compound & symmetry & method & remark & result \\
\hline
($\bar{1}$11)-oriented AuHg$_3$Si$_2$OF$_{13}$ surface & #1 & r2SCAN meta-GGA & - & E$_{surf}$ 0.23 J/m2 \\
(321)-oriented intermetallic Fe$_6$CoPt surface & #200 & r2SCAN meta-GGA & - & electron work function 4.21 eV \\
ScZrTa4C4 & R-3m & r2SCAN meta-GGA & - & average volume per atom 13.4 Å³/atom \\
ZnCu$_2$FeCa$_2$As$_4$ & #156 & r2SCAN meta-GGA & - & compression modulus 69 GPa \\
intermetallic ScZn$_{11}$ & #221 & r2SCAN meta-GGA & - & E$_{form}$ -0.18 eV atom⁻¹ \\
BaIr2O6 & P-31m & HSE06 hybrid DFT & - & calculated E$_{gap}$ 1.38 eV \\
palladium carbide Pd$_2$C & #166 & r2SCAN meta-GGA & - & mass density 10.45 g cm⁻³; energy above the convex hull of competing phases 241 meV atom⁻¹; atomization energy per atom 5.03 eV atom⁻¹; total DOS at the Fermi energy 0.85 per eV per atom \\
TiAuP & Pm & r²SCAN+rVV10 & - & mass density 9.41 g cm⁻³; energy above the convex hull of competing phases 49 meV atom⁻¹; atomization energy per atom 4.93 eV atom⁻¹; total DOS at the Fermi energy 0.35 per eV per atom \\
BaFe$_2$O$_3$(OH)$_2$·9H$_2$O & #2 & HSE06+D3 & the magnetic order is undecided & magnetic moment per atom 0.00 μB per atom \\
bismuth cobalt oxide Bi$_2$CoO$_5$ & #36 & r²SCAN+U+rVV10 & - & E$_{form}$ -1.17 eV atom⁻¹ \\
aluminum ruthenium oxide AlRuO$_4$ & #113 & r2SCAN meta-GGA & - & compression modulus 237 GPa \\
(0001)-oriented intermetallic PrGaAl surface & #187 & r2SCAN meta-GGA & - & E$_{surf}$ 1.42 J/m2 \\
AlBe$_2$LiP$_2$Se & #173 & HSE06 hybrid DFT & - & calculated E$_{gap}$ 2.62 eV \\
intermetallic U$_2$Ir$_3$Ga & #57 & r2SCAN meta-GGA & - & E$_{form}$ -0.75 eV atom⁻¹ \\
ScCr2W2O3F9 & R32 & r²SCAN+U & - & magnetic moment per atom 0.00 μB per atom \\
intermetallic VCr$_3$Al$_2$ & #99 & r2SCAN meta-GGA & - & average volume per atom 13.7 Å³/atom \\